Simulation summary

rev-vdW-DF2 predicts that the surface reaction MoO₂F₂_ads → MoOF₂_ads + O_ads on single-crystal Mo(111) (remark: this method puts whole depositions too far uphill) has a surface reaction energy ΔE, each adsorbate in its own cell of -0.03 eV.

rev-vdW-DF2 predicts that the reaction Ru(cymene)* → Ru(cyclo[C(C(CH3)2)CHCHC(CH3)CHCH])* + H* on Ru(0001) (cymene: p-cymene) (remark: this method puts whole depositions too far uphill) has a surface reaction energy ΔE, each adsorbate in its own cell of -0.47 eV.

HSE06-D3(BJ)//r2SCAN+rVV10 gives the reaction O-H* + SnCl4 → O-SnCl3* + HCl on amorphous SiO₂ after drying, with exposed, strained Si and a free OH coverage of 1.4 per nm² (1.45 nm² cell) (remark: not checked against measurements; one patch of a glass that a learned potential made; the slab has a lower form) an energy of the adsorbed products relative to the separated reactants of -0.28 eV, a reaction energy from the separated reactants to the separated products of 0.05 eV and a by-product desorption energy of 0.33 eV.

r2SCAN+rVV10//rev-vdW-DF2 gives HCOOH* + Cl* -> HCOO* + HCl* on Ir (111) (remark: not checked against measurements) a surface reaction energy ΔE, each adsorbate in its own cell of 0.58 eV.

optB88-vdW//r2SCAN+rVV10 predicts that the reaction [C2H3O2]* + HfCp(NMe2)3 → NMe2* + [C2H3O2]Hf(C5H5)(NMe2)2* (HfCp(NMe2)3 = (cyclopentadienyl)tris(dimethylamido)hafnium) at a full inhibitor layer of acetic acid (bound by AcOH → C2H3O2* + ½ H2; 6.7 per nm²), less one molecule per cell, on bare Cu(111) (1.48 nm² cell) (remark: not checked against measurements; other bonds change too) has an energy of the adsorbed products relative to the separated reactants of -0.47 eV.

optB88-vdW//r2SCAN+rVV10 predicts that the reaction CH3O3S* + H2O → MeSO3H + OH* at a full inhibitor layer of methanesulfonic acid (bound by MeSO3H → CH3SO3* + ½ H2; 6.1 per nm²) on bare W(110) (1.48 nm² cell) (remark: r2SCAN+rVV10 missed its lab check on layers' densities and losses) has an energy of the adsorbed products relative to the separated reactants of 0.41 eV, a reaction energy from the separated reactants to the separated products of 0.62 eV and a by-product desorption energy of 0.21 eV.

optB88-vdW//rev-vdW-DF2 gives the reaction cyclo[CH(SiH3)CHCHCHCH]* → cyclo[CH(SiH2)CHCHCHCH]* + H* on Co/Si-terminated CoSi(100) (remark: not checked against measurements) a surface reaction energy ΔE, each adsorbate in its own cell of -0.50 eV.